We ran CCSD(T) with measured sublimation enthalpies on the reaction IrCl(CO)3(g) + 1/4 N2H4(g) → Ir(s) + 3 CO(g) + 1/4 N2(g) + HCl(g) and found that its reaction enthalpy at 298 K is 1.04 eV. We ran ωB97M(2) with measured sublimation enthalpies on solid ruthenium formation via RuF₅(g) + 5/3 NH₃(g) → Ru(s) + 5/6 N₂(g) + 5 HF(g) (remark: the same calculation in ωB97M-V missed its lab check) and found that its reaction enthalpy at 298 K is -4.70 eV. When the reaction Mo(CH2CHCHCH2)3(g) + 16/3 O3(g) → Mo(s) + CH2CHCHCH2(g) + 8 CO2(g) + 6 H2(g) is calculated with CCSD(T) with measured sublimation enthalpies, the reaction enthalpy at 298 K is -43.20 eV. When the reaction RhF6(g) + 3 H2O(g) → Rh(s) + 3/2 O2(g) + 6 HF(g) is calculated with ωB97M(2) with measured sublimation enthalpies (remark: the same calculation in ωB97M-V missed its lab check), the reaction enthalpy at 298 K is -2.36 eV. When the reaction WCl5(g) + 2 SiCl4(g) + 13/2 H2(g) → WSi2(s) + 13 HCl(g) is calculated with ωB97M(2) with measured sublimation enthalpies and rev-vdW-DF2's formation energy of the solid (remark: the same calculation in ωB97M-V missed its lab check), the reaction enthalpy at 298 K is 5.17 eV.